Calculated properties

ωB97M-V/SMD//B3LYP-D4 predicts that the second transition state in the aqueous cleavage of the Ge-Ge bond of Ge(OH)-Ge at a corner of a ten-atom cage cut from germanium and capped with H, as on a (111) face (a cluster model of germanium) by OH⁻ (3 further explicit waters, etchant at 1 mol/L, direct path with no adduct; at this point: H transfer) has an IAO charge on the central Ge atom of 0.91 e and a leaving-germanium IAO charge of -0.07 e. HSE06 on r²SCAN+rVV10 geometries predicts that sphalerite-type ZnO with Se on 2.08% of the anion positions (relaxed lattice, Zn₄₈O₄₇Se simulation cell) (remark: not checked against measurements) has a highest occupied level relative to that of the wurtzite phase, aligned at the anions of -0.09 eV and a lowest unoccupied level relative to that of the wurtzite phase, aligned at the anions of -0.11 eV. a mean-field microkinetic model on optB88-vdW//rev-vdW-DF2 (worse than guessing on published processes) gives Co(CH₂CHCH₂)(CO)₃/SiH₃N(CH₃)₂ thermal ALD of CoSi₂ (Co(CH₂CHCH₂)(CO)₃ dosed first) on Co/Si-terminated CoSi₂(110) (doses: 10 Pa for 2 s then 100 Pa for 10 s, with 5 s purges) (remark: this model missed its lab check; the model has no sink for the precursor's carbon, so any that stays limits growth; no growth of CoSi2, with solid C favoured; that may be false, as this functional puts deposition too far uphill) a net growth per cycle of cobalt at a deposition temperature of 100 °C of 0.026 atoms/nm², a net growth per cycle of silicon at a deposition temperature of 100 °C of 0.052 atoms/nm², a net growth per cycle of cobalt at a deposition temperature of 200 °C of 0.00 atoms/nm², a net growth per cycle of silicon at a deposition temperature of 200 °C of 0.00 atoms/nm², a net growth per cycle of cobalt at a deposition temperature of 300 °C of 0.00 atoms/nm² and a net growth per cycle of silicon at a deposition temperature of 300 °C of 0.00 atoms/nm². r²SCAN on HSE06 geometries gives Sr on Zr's site next to a vacancy of O in monoclinic ZrO2 [P21/c] (charge -1, spin 1/2, on the O site with 3 Zr at a mean 2.09 Å, about C1 symmetry, nucleus: O with 3 Zr at 2.07 to 2.15 Å, 2.15 Å from the atom with the most spin) (remark: in a test radical the isotropic part was over 25% off the all-electron value) an isotropic hyperfine parameter a for ¹⁷O of -7.83 MHz and an electron–nuclear dipolar coupling constant T for ¹⁷O (A∥ = A_iso + 2T) of -2.54 MHz.